Simulation summary

crystal & space group & method & magnetic moment [μB per atom] \\
\hline
B$_2$CPt$_2$Y & I4/mmm, tetragonal & r2SCAN meta-GGA & 0.0 \\
Li2Pd & P6/mmm & r2SCAN meta-GGA & 0.0 \\
Bi$_3$Na$_4$ & Immm, orthorhombic & vdW-DF3-opt2 & 0.0 \\
sodalite-type Al$_6$Ca$_4$O$_{13}$ & - & r2SCAN meta-GGA & 0.0 \\